{"compound": "amorphous HfO2 on amorphous SiO2", "system": "Si atom (bonded to 3 O at 1.73 to 1.74 Å; 1.8 Å from the defect's centre; 3.2 Å into the amorphous SiO2 from the interface) at an O vacancy (charge -2; 3.1 Å into the amorphous SiO2 from the interface) in a stack", "method": "PBEsol ΔSCF on HSE06 geometries", "remark": "atoms' shifts narrowly missed their lab check; one small model of the interface; the frozen core made Si's shifts 12% too large in test molecules", "Si 2p ΔBE, final-state part (with defect minus without, same atom) [eV]": -0.72}
{"compound": "Si(110)–SiO2 interface", "system": "Si atom (bonded to 3 Si at 2.34 to 2.39 Å; 2.1 Å from the defect's centre; 6.7 Å into the Si from the interface) at a Si vacancy (charge -1; spin moment 1 μB; 6.7 Å into the Si from the interface) in a stack", "method": "PBEsol ΔSCF on HSE06 geometries", "remark": "atoms' shifts narrowly missed their lab check; one small model of the interface; the frozen core made Si's shifts 12% too large in test molecules", "Si 2p ΔBE, final-state part (with defect minus without, same atom) [eV]": -0.35}